- melt-quenched amorphous InGaZnO4 (quench rate 270 K/ps), O atom (bonded to 1 In and 2 Ga; 2.51 Å from the defect) at interstitial H (charge +1; as a hydroxyl; nearest metals Ga at 2.3 Å, In at 2.5 Å, Ga at 2.5 Å, Zn at 2.6 Å and Ga at 2.7 Å): r2SCAN (remark: such values missed their lab check; a learned potential made the glass) nuclear quadrupole coupling constant C_Q of ¹⁷O 5.47 MHz, quadrupolar asymmetry 0.69